When the (010) surface plane of Cu₅As₂ (Ibam) (terminated by a half layer of Cu over Cu and As) is calculated with r²SCAN, the isotropic surface stress f (tensile positive) is 0.8 N/m. We ran r²SCAN on the (101) surface plane of In₈IrSr₂ (P4/mmm) (terminated by a half layer of In over In and Sr) and found that its isotropic surface stress f (tensile positive) is 0.6 N/m. We ran r²SCAN on the (100) surface plane of Mo₃Tb₂Si₄ (P2₁/c) (terminated by Si over Tb) and found that its isotropic surface stress f (tensile positive) is 2.5 N/m. When the (110) surface plane of PtSn4-type Sn₄Ir (terminated by Sn over Sn and Ir) is calculated with r²SCAN, the isotropic surface stress f (tensile positive) is -0.1 N/m. We ran r²SCAN on the (110) surface of CaGa4 (C2/m) (ending in half a plane of Ca over Ga) and found that its isotropic surface stress f (tensile positive) is 0.5 N/m. We ran r²SCAN on the (010) surface plane of Nb₅ZrC₅ (C2/m) (terminated by Nb5ZrC5 over Nb5ZrC5) and found that its isotropic surface stress f (tensile positive) is 2.4 N/m. When the (001) surface plane of Pd₅Ge (C2/m) (terminated by a half layer of Pd over Pd) is calculated with r²SCAN, the isotropic surface stress f (tensile positive) is 1.2 N/m. We ran r2SCAN+rVV10 on the (100) surface of Ba2ZnSbP (P21/m) (ending in P over Ba) and found that its isotropic surface stress f (tensile positive) is 0.8 N/m. We ran r²SCAN on the (110) surface plane of CsCl-type MgY (terminated by MgY over MgY) and found that its isotropic surface stress f (tensile positive) is 0.3 N/m. When the (011̄2) surface plane of Mg₂BaLi₂Si₂ (R3̄m) (terminated by a half layer of Ba over Li) is calculated with r²SCAN, the isotropic surface stress f (tensile positive) is 0.5 N/m. We ran r²SCAN on the (10-11) surface of Li5In4 (P-3m1) (ending in Li over In, Li and In) and found that its isotropic surface stress f (tensile positive) is 1.3 N/m. When the (101) surface plane of Al₂Sr (Imma) (terminated by Sr over 2 Al) is calculated with r²SCAN, the isotropic surface stress f (tensile positive) is 0.9 N/m. When the (101) surface of Pd21Ge8 (I41/a) (ending in Pd over Pd3Ge) is calculated with r²SCAN, the isotropic surface stress f (tensile positive) is 1.3 N/m. When the (100) surface of CH5B9Br5Cs (P4/nmm) (ending in H over 2 Br and B) is calculated with r2SCAN+rVV10, the isotropic surface stress f (tensile positive) is 0.0 N/m. We ran r²SCAN on the (101̄0) surface plane of V₂Zr (P6₃/mmc) (terminated by Zr₂V over 2 V) and found that its isotropic surface stress f (tensile positive) is 1.6 N/m. When the (001) surface plane of SnAu (P2₁/m) (terminated by Au over Sn) is calculated with r²SCAN, the isotropic surface stress f (tensile positive) is 1.0 N/m.